Simulation summary

Formula & System & Functional & Remark & Stable defect charge at E$_F$ − E$_V$ = 0, with E$_V$ that of a-In$_3$GaZn$_2$O$_8$ [e] & Stable charge state at the CBM of amorphous In$_3$GaZn$_2$O$_8$ [e] \\
\hline
oxygen vacancy near the a-HfO$_2$/a-In$_3$GaZn$_2$O$_8$ interface & 0.4 Å into the amorphous HfO2 from interface 1, at a site bonded to 2 Hf + 1 In + 1 Zn & HISS & one site in one model; shallow levels aren't counted; includes a wider rearrangement of the stack; a lower structure may be missing & 2 & 0.00 \\